DFT results

crystal	symmetry	functional	result
PaAs	Fm-3m	r²SCAN	crystal density 10.53 g/cm³; atomization energy per atom 5.77 eV atom⁻¹; N(EF) 0.81 per eV per atom
HfIr2B2	Cc	r²SCAN	crystal density 16.22 g/cm³; decomposition energy (negative if stable) 37 meV atom⁻¹; atomization energy per atom 7.35 eV atom⁻¹
Ni3InGa2	P-6m2	r²SCAN	crystal density 7.94 g/cm³; decomposition energy (negative if stable) 44 meV atom⁻¹; atomization energy per atom 3.97 eV atom⁻¹; N(EF) 0.37 per eV per atom
VBO4	I-4	r²SCAN	crystal density 2.48 g/cm³; decomposition energy (negative if stable) 17 meV atom⁻¹; atomization energy per atom 6.19 eV atom⁻¹
RbPd2S3	R-3m	r2SCAN+rVV10	crystal density 4.67 g/cm³; decomposition energy (negative if stable) 0 meV atom⁻¹; atomization energy per atom 3.88 eV atom⁻¹
Ta2MoTc2	Cmmm	r²SCAN	crystal density 13.66 g/cm³; decomposition energy (negative if stable) 37 meV atom⁻¹; atomization energy per atom 7.24 eV atom⁻¹; N(EF) 0.26 per eV per atom
Cu2WTe4	I-42m	r2SCAN+rVV10	crystal density 7.01 g/cm³; decomposition energy (negative if stable) 34 meV atom⁻¹; atomization energy per atom 3.87 eV atom⁻¹
Y3AgCuAuTe6	P3	r²SCAN	crystal density 6.40 g/cm³; decomposition energy (negative if stable) 60 meV atom⁻¹; atomization energy per atom 4.05 eV atom⁻¹